Simulation summary

Formula, Space group, Case, Theory, Remark, Result
orthorhombic Li2CaNb2O7, Imm2, -, DFT (r2SCAN), -, electron effective mass 0.88 mₑ
triclinic Ca(OH)Cl·4H2O, P-1, -, hybrid DFT (HSE06), -, calculated band gap E_g 6.29 eV
orthorhombic LaIrSn2, Cmcm, -, DFT (r2SCAN), -, mean net atomic charge of La from Bader analysis 1.57 e; mean net atomic charge of Ir from Bader analysis -1.55 e; mean net atomic charge of Sn from Bader analysis -0.01 e
InUI6, R-3, -, hybrid DFT (HSE06), -, calculated band gap E_g 1.09 eV
monoclinic Sn2WF8, C2/m, -, r²SCAN+U+rVV10 shifted to the HSE06 gap, -, static refractive index n(0) 1.78; optical dielectric constant 3.16; real part of the complex refractive index at 589 nm 1.85; Δn(λ → ∞) 0.091; birefringence (λ = 589 nm) 0.149; lowest photon energy with direct absorption coefficient α_dir ≥ 1 μm⁻¹ 3.15 eV
orthorhombic Na2ScBr5, Cmcm, -, r²SCAN+rVV10, -, electron effective mass m_e* along the a direction 1.6 mₑ; electron effective mass along b 5.7 mₑ; electron effective mass along the c axis 12 mₑ
Ni12SiB5, Immm, -, DFT (r2SCAN), -, volume 9.0 Å³/atom
hexagonal LaNi6Ga4, P-6m2, -, DFT (r2SCAN), -, ρλ along the worst axis 17.0 ×10⁻¹⁶ Ω m²
Dy2Ir3Ge5, Ibam, -, DFT (r2SCAN), -, average Bader volume of Dy 16.3 Å^3; average Bader volume of Ir 22.1 Å^3; average Bader volume of Ge 16.0 Å^3
tetragonal SrCoRuSi2, I-4m2, -, DFT (r2SCAN), -, CIE 1976 lightness 71; CIELAB a* 2; CIE 1976 b* coordinate 3; colour coordinate C* (CIELAB) 4
ScRhSn2, Cmcm, -, DFT (r2SCAN), -, rigidity modulus 32.7 GPa; modulus of elasticity in tension 89.1 GPa; Poisson's ratio (μ) 0.36; mass density 7.87 g cm⁻³; bulk modulus (K) 106 GPa; universal anisotropy index (5G_V/G_R + K_V/K_R − 6) 1.8
tetragonal ZrTi3As2, I4mm, -, DFT (r2SCAN), -, elastic stiffness C11 210 GPa; elastic stiffness C12 118 GPa; elastic stiffness C13 91.5 GPa; elastic stiffness C33 272 GPa; elastic stiffness C44 62.1 GPa; elastic stiffness C66 122 GPa
tetragonal Ni2RhInB, P4/mmm, -, DFT (r2SCAN), -, density of states at the Fermi energy 0.62 per eV per atom
TiPd6Hg, P4/mmm, -, DFT (r2SCAN), -, imaginary part of the interband dielectric function at 0.5 eV 42; imaginary part of the interband dielectric function at 0.75 eV 27; imaginary part of the interband dielectric function at 1 eV 26; imaginary part of the interband dielectric function at 1.25 eV 30; imaginary part of the interband dielectric function at 1.5 eV 40; imaginary part of the interband dielectric function at 2 eV 43
orthorhombic C14H12Ag2N8S2, Aea2, -, hybrid DFT (HSE06), -, calculated band gap E_g 2.55 eV
cubic CsSnBO3, P213, 119Sn Mössbauer parameters, DFT (r2SCAN), -, Sn Mössbauer shift δ (w.r.t. CaSnO3 or SnO2) 2.47 mm/s; quadrupole splitting ΔE_Q of Sn 2.17 mm/s; tin electric field gradient (V_zz) -26.2 ×10²¹ V/m²; asymmetry parameter of the electric field gradient at Sn 0.00
triclinic C10H10Br8N2Sn, P-1, -, r²SCAN+rVV10, -, compression modulus 14 GPa
monoclinic TlNiTc2O8, C2/m, -, r²SCAN+U, -, 4d orbital population per Tc atom (occupied states) 4.3; centroid of the occupied Tc 4d PDOS (E_F = 0) -7.27 eV; 2p orbital population per O atom (occupied states) 4.7; centroid of the occupied O 2p PDOS (E_F = 0) -5.37 eV
orthorhombic Ca3GaAlSn2, Imm2, -, DFT (r2SCAN), -, volume-specific absorption cross-section σ_abs/V of a small sphere in H₂O (400–700 nm) 11 μm²/μm³; volume-specific absorption cross-section σ_abs/V of a small sphere in H₂O (700–1350 nm) 4.5 μm²/μm³
triclinic K4Ni(N3)6·2H2O, P-1, -, DFT (r2SCAN), -, conduction-band density-of-states effective mass 15 mₑ; electron effective density of states (Nc) at 300 K 1.4e+21 cm⁻³; spacing of the two lowest conduction bands in the spin channel of the CBM 0.02 eV; hole effective mass m_h* 20 mₑ; density-of-states mass m_d* for holes 9.0 mₑ; N_v at 300 K 6.7e+20 cm⁻³
Ni8Al, I4/mmm, -, DFT (r2SCAN), -, Al local moment -0.04 Bohr magnetons
triclinic Fe7(P6TeO24)(PO4)6, P1, -, r²SCAN+U, -, 3d orbital population per Fe atom (occupied states) 5.6; mean energy of the filled iron 3d states measured from the valence band edge -5.68 eV; 3p orbital population per P atom (occupied states) 1.0; mean energy of the filled phosphorus 3p states measured from the valence band edge -4.96 eV; 5s orbital population per Te atom (occupied states) 0.7; mean energy of the filled tellurium 5s states measured from the valence band edge -12.07 eV
orthorhombic Y6ZnGa2, Immm, -, DFT (r2SCAN), -, density of states at the Fermi energy 0.56 per eV per atom
Sc2MgAu3, P-3m1, -, DFT (r2SCAN), -, 3d orbital population per Sc atom (occupied states) 2.0; centroid of the occupied Sc 3d PDOS (E_F = 0) -2.49 eV; 5d orbital population per Au atom (occupied states) 9.6; centroid of the occupied Au 5d PDOS (E_F = 0) -5.15 eV
trigonal Rb3CaPb2Cl9, P-3m1, -, hybrid DFT (HSE06), -, calculated lowest direct bandgap 4.22 eV; calculated band-gap energy (incl. SOC) 3.19 eV; calculated minimum direct band gap with spin-orbit coupling 3.19 eV
monoclinic Tl2ErYS4, P2/m, -, r²SCAN+rVV10 shifted to the HSE06 gap, 4f levels left out, "calculated optical absorption onset relative to E_g 1.39 eV; lowest photon energy with direct absorption coefficient α_dir ≥ 10 μm⁻¹ 3.74 eV; linear absorption coefficient (direct transitions, 589 nm) 0.00 per μm; η_max of an ideal 0.5 μm thick solar cell (direct transitions only) 1.1 %"
monoclinic CaGeO3, C2/c, -, DFT (r2SCAN), -, 4s orbital population per Ge atom (occupied states) 0.6; mean energy of the filled germanium 4s states measured from the valence band edge -7.09 eV; 4p orbital population per Ge atom (occupied states) 1.0; mean energy of the filled germanium 4p states measured from the valence band edge -3.62 eV; 2p orbital population per O atom (occupied states) 5.1; mean energy of the filled oxygen 2p states measured from the valence band edge -1.85 eV
tetragonal HfPd2Zn, I4/mmm, -, DFT (r2SCAN), -, shortest Hf–Pd distance 2.79 Å; shortest Pd–Zn distance 2.79 Å
tetragonal Zr2TiNbO, P4/mmm, -, DFT (r2SCAN), -, 2p orbital population per O atom (occupied states) 4.8; centroid of the occupied O 2p PDOS (E_F = 0) -7.39 eV
tetragonal CaY2Ga9, P4/mmm, -, DFT (r2SCAN), -, rigidity modulus 40.0 GPa; modulus of elasticity in tension 99.2 GPa; Poisson's ratio (μ) 0.24; mass density 6.05 g cm⁻³; bulk modulus (K) 63.6 GPa; universal anisotropy index (5G_V/G_R + K_V/K_R − 6) 0.02
monoclinic Cu2MnSnTe3S, Cm, -, r²SCAN+rVV10, -, 5p orbital population per Sn atom (occupied states) 2.2; 5s orbital population per Te atom (occupied states) 1.8; mean energy of the filled tellurium 5s states measured from the valence band edge -11.67 eV; 5p orbital population per Te atom (occupied states) 4.6; mean energy of the filled tellurium 5p states measured from the valence band edge -3.15 eV; 3p orbital population per S atom (occupied states) 4.8
monoclinic Li4NiTiO6, C2, -, r²SCAN+U, -, hole mass m_h at 9 degrees from [101] 1.4 mₑ; b-axis hole effective mass 2.5 mₑ; hole mass m_h at 10 degrees from [10−1] 10 mₑ